{"formula": "ZnGa2Cl4", "sg": "P21/c", "xc": "r²SCAN+rVV10", "formation energy per atom [eV atom⁻¹]": -1.03}